Simulation summary

[LAK ΔSCF on r²SCAN geometries] amorphous InGaZnO4, hydroxyl's O at an O vacancy holding two H (charge +2) (remark: a learned potential made the glass; some sites aren't minima in HSE06; some sites include a lasting rearrangement of the glass): 1σ of the O 1s CLS (N = 15 sites) = 0.48 eV
[r²SCAN ΔSCF] non-crystalline In–Ga–Zn oxide with [In]:[Ga]:[Zn] = 2:1:2, hydroxyl's O at interstitial H (charge +1) (remark: a learned potential made the glass; some sites aren't minima in HSE06; some sites include a lasting rearrangement of the glass): 1σ of the O 1s CLS (N = 14 sites) = 0.44 eV
[r²SCAN ΔSCF] non-crystalline In–Ga–Zn oxide with [In]:[Ga]:[Zn] = 2:1:3, O atom (of those within 4 Å) whose 1s level changes most at an O vacancy holding one H (charge -1; with two electrons trapped on metals) (remark: not checked against measurements; a learned potential made the glass; some sites may ionize in a larger cell; some sites include a lasting rearrangement of the glass; most sites are probably less stable than at charge +1): 1σ of the O 1s CLS (N = 6 sites) = 0.47 eV
[LAK ΔSCF on r²SCAN geometries] non-crystalline In–Ga–Zn oxide with [In]:[Ga]:[Zn] = 2:2:1, O atom (of those within 4 Å) whose 1s level changes most at interstitial H (charge -1) (remark: not checked against measurements; a learned potential made the glass; some sites aren't minima in HSE06; some sites include a lasting rearrangement of the glass; most sites probably have a lower form): 1σ of the O 1s CLS (N = 32 sites) = 0.45 eV
[LAK ΔSCF on r²SCAN geometries] a-Ga-Zn-O (cation ratio Ga:Zn = 1:1), hydroxyl's O at interstitial H (charge +1) (remark: a learned potential made the glass; some sites include a lasting rearrangement of the glass): 1σ of the O 1s CLS (N = 7 sites) = 0.42 eV
[r²SCAN ΔSCF] a-In-Zn-O (cation ratio In:Zn = 1:3), O atom (of those within 4 Å) whose 1s level changes most at interstitial H (charge -1) (remark: not checked against measurements; a learned potential made the glass; some sites include a lasting rearrangement of the glass; most sites probably have a lower form): 1σ of the O 1s CLS (N = 16 sites) = 0.40 eV
[r²SCAN ΔSCF] a-In-Ga-O (cation ratio In:Ga = 3:1), O atom (of those within 4 Å) whose 1s level changes most at interstitial H (charge -1) (remark: not checked against measurements; a learned potential made the glass; some sites aren't minima in HSE06; some sites include a lasting rearrangement of the glass; most sites probably have a lower form): 1σ of the O 1s CLS (N = 16 sites) = 0.38 eV
[r²SCAN ΔSCF] amorphous In-Zn oxide (In:Zn = 1:1), O atom (of those within 4 Å) whose 1s level changes most at an O vacancy (charge +2) (remark: not checked against measurements; a learned potential made the glass; some sites aren't minima in HSE06; some sites include a lasting rearrangement of the glass): 1σ of the O 1s CLS (N = 16 sites) = 0.41 eV
[HSE06 ΔSCF on r²SCAN geometries] amorphous Ga-Zn oxide (Ga:Zn = 5:1), O atom (of those within 4 Å) whose 1s level changes most at an O vacancy (charge +2) (remark: not checked against measurements; a learned potential made the glass; some sites include a lasting rearrangement of the glass): 1σ of the O 1s CLS (N = 7 sites) = 0.60 eV
[HSE06 ΔSCF on r²SCAN geometries] non-crystalline In–Ga–Zn oxide with [In]:[Ga]:[Zn] = 1:3:2, hydroxyl's O at an O vacancy holding two H (charge +2) (remark: a learned potential made the glass; some sites include a lasting rearrangement of the glass): 1σ of the O 1s CLS (N = 6 sites) = 0.57 eV
[LAK ΔSCF on r²SCAN geometries] a-In-Zn-O (cation ratio In:Zn = 1:5), O atom (of those within 4 Å) whose 1s level changes most at an O vacancy holding one H (charge -1; with two electrons trapped on metals) (remark: not checked against measurements; a learned potential made the glass; most sites may ionize in a larger cell; most sites are probably less stable than at charge +1): 1σ of the O 1s CLS (N = 5 sites) = 0.28 eV